Within r2SCAN+rVV10, HNEtMe adsorbed on Ru(0001), with a quarter layer of O in hcp hollows (2×2) (coverage 0.99 per nm², intact) is found to have a distortion energy of the surface on adsorption of 0.09 eV, an adsorbate preparation energy of 0.15 eV, an adsorbate-surface interaction energy relative to the deformed fragments of -1.90 eV and a nonlocal vdW term of the adsorption energy of -0.48 eV. Within r2SCAN+rVV10, SF6 adsorbed on hydroxylated anatase TiO2(001), with 4.7 terminal OH per nm² (coverage 0.78 per nm², intact) (remark: the real surface's reconstruction is left out) is found to have a distortion energy of the surface on adsorption of 0.00 eV, an adsorbate preparation energy of 0.00 eV, an adsorbate-surface interaction energy relative to the deformed fragments of -0.32 eV and a nonlocal vdW term of the adsorption energy of -0.22 eV. Within r2SCAN+rVV10, atomic F adsorbed on Ge(100)-(2×1), with one Cl on each dimer atom (coverage 0.78 per nm²) (remark: a bond of the surface opens) is found to have a distortion energy of the surface on adsorption of 1.77 eV, an adsorbate-surface interaction energy relative to the deformed fragments of -5.08 eV, a nonlocal vdW term of the adsorption energy of -0.10 eV, an adsorption-induced change in zero-point energy of 0.05 eV and a maximum adsorbate vibrational wavenumber (harmonic approximation) of 609 cm⁻¹. dicobalt hexacarbonyl tert-butylacetylene adsorbed on bare Ir(111) (non-dissociative adsorption, θ = 0.63 nm⁻²) was studied in r2SCAN+rVV10 (remark: at best metastable, as a reacted form is lower in r2SCAN+rVV10), where its distortion energy of the surface on adsorption equals 0.22 eV, its adsorbate preparation energy equals 1.67 eV, its adsorbate-surface interaction energy relative to the deformed fragments equals -3.30 eV and its nonlocal vdW term of the adsorption energy equals -1.23 eV. SiH3(NMe2) adsorbed on a free monolayer of MoS2, with one top S in 16 missing (non-dissociative adsorption, θ = 0.72 nm⁻²) was studied in r2SCAN+rVV10, where its distortion energy of the surface on adsorption equals 0.00 eV, its adsorbate preparation energy equals 0.00 eV, its adsorbate-surface interaction energy relative to the deformed fragments equals -0.47 eV and its nonlocal vdW term of the adsorption energy equals -0.32 eV. Within r2SCAN+rVV10, NH$_{3}$(ads) on Si$_{0.5}$Ge$_{0.5}$(100)-(2×1)-H, with two H per dimer, one on each atom (non-dissociative adsorption, θ = 0.82 nm⁻²) (remark: one random arrangement of the alloy) is found to have a distortion energy of the surface on adsorption of 0.01 eV, an adsorbate preparation energy of 0.00 eV, an adsorbate-surface interaction energy relative to the deformed fragments of -0.28 eV, a nonlocal vdW term of the adsorption energy of -0.12 eV, an adsorption-induced change in zero-point energy of 0.04 eV and a maximum adsorbate vibrational wavenumber (harmonic approximation) of 3581 cm⁻¹. Within r2SCAN+rVV10, SiMe2(NMe2)2 adsorbed on α-cristobalite SiO2(101) with 4.9 single silanols per nm² (non-dissociative adsorption, θ = 0.61 nm⁻²) is found to have a distortion energy of the surface on adsorption of 0.51 eV, an adsorbate preparation energy of 0.15 eV, an adsorbate-surface interaction energy relative to the deformed fragments of -1.69 eV and a nonlocal vdW term of the adsorption energy of -0.43 eV. Within r2SCAN+rVV10, pyridine adsorbed on hydroxylated β-Ga2O3(010), with 5.8 terminal OH and 5.8 bridging OH per nm² (coverage 0.73 per nm², intact) is found to have a distortion energy of the surface on adsorption of 0.46 eV, an adsorbate preparation energy of 0.02 eV, an adsorbate-surface interaction energy relative to the deformed fragments of -1.87 eV and a nonlocal vdW term of the adsorption energy of -0.42 eV. Within r2SCAN+rVV10, N2H4 adsorbed on fluorinated α-Al2O3(0001), with 15.3 bridging F per nm² (coverage 0.73 per nm², intact) is found to have a distortion energy of the surface on adsorption of 0.06 eV, an adsorbate preparation energy of 0.00 eV, an adsorbate-surface interaction energy relative to the deformed fragments of -0.34 eV, a nonlocal vdW term of the adsorption energy of -0.14 eV, an adsorption-induced change in zero-point energy of 0.04 eV and a maximum adsorbate vibrational wavenumber (harmonic approximation) of 3547 cm⁻¹. Within r2SCAN+rVV10, atomic N adsorbed on bare Ti(0001) (coverage 0.84 per nm²) (remark: the slab's magnetism is unchecked; the slab's magnetism is probably much exaggerated) is found to have a distortion energy of the surface on adsorption of 0.16 eV, an adsorbate-surface interaction energy relative to the deformed fragments of -7.97 eV, a nonlocal vdW term of the adsorption energy of -0.09 eV, an adsorption-induced change in zero-point energy of 0.09 eV and a maximum adsorbate vibrational wavenumber (harmonic approximation) of 601 cm⁻¹. PF$_{5}$ on the bare copper (111) surface (non-dissociative adsorption, θ = 1.14 nm⁻²) was studied in r2SCAN+rVV10, where its distortion energy of the surface on adsorption equals 0.00 eV, its adsorbate preparation energy equals 0.00 eV, its adsorbate-surface interaction energy relative to the deformed fragments equals -0.27 eV, its nonlocal vdW term of the adsorption energy equals -0.21 eV, its adsorption-induced change in zero-point energy equals 0.00 eV and its maximum adsorbate vibrational wavenumber (harmonic approximation) equals 1002 cm⁻¹. MeOH adsorbed on Si(100)-(2×1), with one OH and one H on each dimer, and every OH on the same side of the row (non-dissociative adsorption, θ = 0.85 nm⁻²) was studied in r2SCAN+rVV10, where its distortion energy of the surface on adsorption equals 0.08 eV, its adsorbate preparation energy equals 0.01 eV, its adsorbate-surface interaction energy relative to the deformed fragments equals -0.85 eV, its nonlocal vdW term of the adsorption energy equals -0.15 eV, its adsorption-induced change in zero-point energy equals 0.07 eV and its maximum adsorbate vibrational wavenumber (harmonic approximation) equals 3517 cm⁻¹. hexafluorobutadiene adsorbed on hydroxylated monoclinic ZrO2(-111), with 4.5 bridging OH per nm² (non-dissociative adsorption, θ = 0.75 nm⁻²) was studied in r2SCAN+rVV10, where its distortion energy of the surface on adsorption equals 1.85 eV, its adsorbate preparation energy equals 3.37 eV, its adsorbate-surface interaction energy relative to the deformed fragments equals -6.59 eV and its nonlocal vdW term of the adsorption energy equals -0.51 eV. BF$_{3}$ on the bare tungsten (110) surface (non-dissociative adsorption, θ = 0.88 nm⁻²) was studied in r2SCAN+rVV10, where its distortion energy of the surface on adsorption equals 0.08 eV, its adsorbate preparation energy equals 1.77 eV, its adsorbate-surface interaction energy relative to the deformed fragments equals -2.77 eV, its nonlocal vdW term of the adsorption energy equals -0.30 eV, its adsorption-induced change in zero-point energy equals -0.02 eV and its maximum adsorbate vibrational wavenumber (harmonic approximation) equals 1046 cm⁻¹. RuO4 adsorbed on amorphous InGaZnO4 with 6.9 OH per nm² (coverage 0.86 per nm², intact) was studied in r2SCAN+rVV10 (remark: one small patch, and a learned potential made the glass; the surface is metastable, as it has a lower form), where its distortion energy of the surface on adsorption equals 0.24 eV, its adsorbate preparation energy equals 0.28 eV, its adsorbate-surface interaction energy relative to the deformed fragments equals -1.44 eV, its nonlocal vdW term of the adsorption energy equals -0.37 eV, its adsorption-induced change in zero-point energy equals 0.02 eV and its maximum adsorbate vibrational wavenumber (harmonic approximation) equals 972 cm⁻¹. HfCp(NMe2)3 adsorbed on Mo(110), with half a layer of O in threefold hollows (2×1) (non-dissociative adsorption, θ = 0.89 nm⁻²) was studied in r2SCAN+rVV10 (remark: at best metastable, as a reacted form is lower in r2SCAN+rVV10), where its distortion energy of the surface on adsorption equals 0.80 eV, its adsorbate preparation energy equals 2.98 eV, its adsorbate-surface interaction energy relative to the deformed fragments equals -5.74 eV and its nonlocal vdW term of the adsorption energy equals -1.42 eV. Within r2SCAN+rVV10, Zr(NEtMe)4 adsorbed on bare AlN(10-10) (coverage 0.59 per nm², intact) (remark: partly dissociated, with a bond stretched by over 18%) is found to have a distortion energy of the surface on adsorption of 1.95 eV, an adsorbate preparation energy of 5.54 eV, an adsorbate-surface interaction energy relative to the deformed fragments of -13.37 eV and a nonlocal vdW term of the adsorption energy of -1.34 eV. SiCl4 adsorbed on hydroxylated wurtzite ZnO(0001), with 5.6 bridging OH per nm² (coverage 0.92 per nm², intact) was studied in r2SCAN+rVV10 (remark: the slab has an unscreened polarization field; at best metastable, as a reacted form is lower in r2SCAN+rVV10; a bond of the surface opens), where its distortion energy of the surface on adsorption equals 1.25 eV, its adsorbate preparation energy equals 2.40 eV, its adsorbate-surface interaction energy relative to the deformed fragments equals -5.50 eV, its nonlocal vdW term of the adsorption energy equals -0.45 eV, its adsorption-induced change in zero-point energy equals 0.02 eV and its maximum adsorbate vibrational wavenumber (harmonic approximation) equals 719 cm⁻¹. Within r2SCAN+rVV10, the SiCl$_{4}$ molecule adsorbed on the bare (001) facet of W$_{2}$N in the tetragonal β-Mo$_{2}$N structure (non-dissociative adsorption, θ = 0.68 nm⁻²) (remark: the surface is metastable, as it has a lower form; at best metastable, as a reacted form is lower in r2SCAN+rVV10; a bond of the surface opens) is found to have a distortion energy of the surface on adsorption of 1.24 eV, an adsorbate preparation energy of 3.17 eV, an adsorbate-surface interaction energy relative to the deformed fragments of -6.84 eV, a nonlocal vdW term of the adsorption energy of -0.60 eV, an adsorption-induced change in zero-point energy of 0.02 eV and a maximum adsorbate vibrational wavenumber (harmonic approximation) of 943 cm⁻¹. HNMe2 adsorbed on hydroxylated monoclinic HfO2(001), with 7.6 bridging OH per nm² (coverage 0.95 per nm², intact) was studied in r2SCAN+rVV10, where its distortion energy of the surface on adsorption equals 0.37 eV, its adsorbate preparation energy equals 0.04 eV, its adsorbate-surface interaction energy relative to the deformed fragments equals -1.61 eV and its nonlocal vdW term of the adsorption energy equals -0.36 eV. AsH3 adsorbed on hydroxylated rutile SnO2(110), with 4.7 terminal OH and 4.7 bridging OH per nm² (coverage 0.78 per nm², intact) was studied in r2SCAN+rVV10, where its distortion energy of the surface on adsorption equals 0.02 eV, its adsorbate preparation energy equals 0.00 eV, its adsorbate-surface interaction energy relative to the deformed fragments equals -0.28 eV, its nonlocal vdW term of the adsorption energy equals -0.16 eV, its adsorption-induced change in zero-point energy equals 0.03 eV and its maximum adsorbate vibrational wavenumber (harmonic approximation) equals 2218 cm⁻¹. acetic acid adsorbed on bare β-Si3N4(0001) (non-dissociative adsorption, θ = 0.67 nm⁻²) was studied in r2SCAN+rVV10 (remark: the surface is metastable, as it has a lower form; at best metastable, as a reacted form is lower in r2SCAN+rVV10), where its distortion energy of the surface on adsorption equals 1.07 eV, its adsorbate preparation energy equals 2.48 eV, its adsorbate-surface interaction energy relative to the deformed fragments equals -6.42 eV and its nonlocal vdW term of the adsorption energy equals -0.33 eV. HNMe2 adsorbed on a free monolayer of WSe2 (non-dissociative adsorption, θ = 0.66 nm⁻²) was studied in r2SCAN+rVV10, where its distortion energy of the surface on adsorption equals 0.00 eV, its adsorbate preparation energy equals 0.00 eV, its adsorbate-surface interaction energy relative to the deformed fragments equals -0.37 eV and its nonlocal vdW term of the adsorption energy equals -0.23 eV. ZrCl$_{4}$ on amorphous Si$_{2}$N$_{2}$O with NH$_{2}$, OH and NH surface densities of 1.7, 3.4 and 3.4 nm⁻² (non-dissociative adsorption, θ = 0.85 nm⁻²) was studied in r2SCAN+rVV10 (remark: one small patch, and a learned potential made the glass; the surface is metastable, as it has a lower form), where its distortion energy of the surface on adsorption equals 0.77 eV, its adsorbate preparation energy equals 0.82 eV, its adsorbate-surface interaction energy relative to the deformed fragments equals -3.35 eV, its nonlocal vdW term of the adsorption energy equals -0.43 eV, its adsorption-induced change in zero-point energy equals 0.02 eV and its maximum adsorbate vibrational wavenumber (harmonic approximation) equals 380 cm⁻¹. trisilylamine adsorbed on bare cubic TaN(100), distorted (non-dissociative adsorption, θ = 0.65 nm⁻²) was studied in r2SCAN+rVV10 (remark: the thin slab distorts; the surface is metastable, as it has a lower form; at best metastable, as a reacted form is lower in r2SCAN+rVV10; a bond of the surface opens), where its distortion energy of the surface on adsorption equals 0.62 eV, its adsorbate preparation energy equals 4.60 eV, its adsorbate-surface interaction energy relative to the deformed fragments equals -8.01 eV and its nonlocal vdW term of the adsorption energy equals -0.72 eV. MoCl5 adsorbed on bare Co(0001) (coverage 1.19 per nm², intact) was studied in r2SCAN+rVV10 (remark: at best metastable, as a reacted form is lower in r2SCAN+rVV10), where its distortion energy of the surface on adsorption equals 0.21 eV, its adsorbate preparation energy equals 2.54 eV, its adsorbate-surface interaction energy relative to the deformed fragments equals -7.46 eV, its nonlocal vdW term of the adsorption energy equals -0.91 eV, its adsorption-induced change in zero-point energy equals -0.01 eV and its maximum adsorbate vibrational wavenumber (harmonic approximation) equals 362 cm⁻¹. AlMe3 adsorbed on GaN(0001), with OH on three in four of the top Ga atoms and H2O on the rest (non-dissociative adsorption, θ = 0.95 nm⁻²) was studied in r2SCAN+rVV10 (remark: the slab has an unscreened polarization field; the surface is metastable, as it has a lower form; at best metastable, as a reacted form is lower in r2SCAN+rVV10), where its distortion energy of the surface on adsorption equals 0.58 eV, its adsorbate preparation energy equals 0.61 eV, its adsorbate-surface interaction energy relative to the deformed fragments equals -2.54 eV and its nonlocal vdW term of the adsorption energy equals -0.36 eV. Within r2SCAN+rVV10, SiH4 adsorbed on fluorinated hexagonal La2O3(0001), with 15.0 F per nm² (non-dissociative adsorption, θ = 0.83 nm⁻²) (remark: one of several forms of this termination; the surface is metastable, as it has a lower form) is found to have a distortion energy of the surface on adsorption of 0.01 eV, an adsorbate preparation energy of 0.00 eV, an adsorbate-surface interaction energy relative to the deformed fragments of -0.32 eV, a nonlocal vdW term of the adsorption energy of -0.16 eV, an adsorption-induced change in zero-point energy of 0.05 eV and a maximum adsorbate vibrational wavenumber (harmonic approximation) of 2263 cm⁻¹. pyridine adsorbed on bare GaAs(110) (coverage 0.74 per nm², intact) was studied in r2SCAN+rVV10, where its distortion energy of the surface on adsorption equals 0.20 eV, its adsorbate preparation energy equals 0.02 eV, its adsorbate-surface interaction energy relative to the deformed fragments equals -1.61 eV and its nonlocal vdW term of the adsorption energy equals -0.32 eV. WCl$_{5}$ adsorbed on the clean RuAl(110) surface (non-dissociative adsorption, θ = 1.00 nm⁻²) was studied in r2SCAN+rVV10 (remark: at best metastable, as a reacted form is lower in r2SCAN+rVV10), where its distortion energy of the surface on adsorption equals 0.81 eV, its adsorbate preparation energy equals 2.35 eV, its adsorbate-surface interaction energy relative to the deformed fragments equals -7.68 eV, its nonlocal vdW term of the adsorption energy equals -0.76 eV, its adsorption-induced change in zero-point energy equals 0.03 eV and its maximum adsorbate vibrational wavenumber (harmonic approximation) equals 333 cm⁻¹. HexSH adsorbed on bare monoclinic WO3(001) (non-dissociative adsorption, θ = 0.92 nm⁻²) was studied in r2SCAN+rVV10, where its distortion energy of the surface on adsorption equals 0.21 eV, its adsorbate preparation energy equals 0.09 eV, its adsorbate-surface interaction energy relative to the deformed fragments equals -1.72 eV and its nonlocal vdW term of the adsorption energy equals -0.61 eV. Within r2SCAN+rVV10, the SiH$_{3}$Cl/NiSi(010) adsorption system, bare substrate, Pnma axes with b < a and b < c (non-dissociative adsorption, θ = 0.89 nm⁻²) (remark: partly dissociated, with a bond stretched by over 18%; the thin slab distorts; the surface is metastable, as it has a lower form; at best metastable, as a reacted form is lower in r2SCAN+rVV10) is found to have a distortion energy of the surface on adsorption of 0.32 eV, an adsorbate preparation energy of 3.98 eV, an adsorbate-surface interaction energy relative to the deformed fragments of -5.53 eV, a nonlocal vdW term of the adsorption energy of -0.35 eV, an adsorption-induced change in zero-point energy of -0.04 eV and a maximum adsorbate vibrational wavenumber (harmonic approximation) of 2199 cm⁻¹.